r2SCAN+rVV10 run on BiGdTe₃ (space group R3m) finished: magnetization M = 0.0 μB/atom
DFT-r2SCAN run on ZnAg₂SiO₄ (space group Pc) finished: magnetization M = 0.0 μB/atom
DFT-r2SCAN run on Zr₈C₃N₂ (space group R3̄m) finished: magnetization M = 0.0 μB/atom
DFT-r2SCAN run on diamond-cubic Ge (space group Fd-3m) finished: magnetization M = 0.0 μB/atom
r2SCAN+rVV10 run on CdAsP (space group C2) finished: magnetization M = 0.0 μB/atom
DFT-r2SCAN run on ZnCo₄Ti₃ (space group R3̄m) finished: magnetization M = 0.3 μB/atom
DFT-HSE06 run on CsSn₂As₃O₁₂ (space group R3̄) finished: magnetization M = 0.0 μB/atom
DFT-r2SCAN run on Laves phase Ni₃Ti₂Si finished: magnetization M = 0.3 μB/atom
DFT-r2SCAN run on Lu5Ge4 (space group Cmce) finished: magnetization M = 0.0 μB/atom
DFT-r2SCAN run on MoTaTe₄ (space group Pmn2₁) finished: magnetization M = 0.0 μB/atom
HSE06+D3 run on kesterite-type ZnCu₂GeTe₄ finished: magnetization M = 0.0 μB/atom
r2SCAN+rVV10 run on NbLiCs₂Se₄ (space group Fddd) finished: magnetization M = 0.0 μB/atom
DFT-PBEsol run on Sc₄CP₂ (space group Pbam) finished: magnetization M = 0.0 μB/atom
DFT-r2SCAN run on Ba4Ir2O9 (space group P-3m1) (remark: the magnetic order is undecided) finished: magnetization M = 0.3 μB/atom
r2SCANh run on BaTi6O13 (space group C2/m) finished: magnetization M = 0.0 μB/atom
DFT-r2SCAN run on SnMgO₃ (space group Pbca) finished: magnetization M = 0.0 μB/atom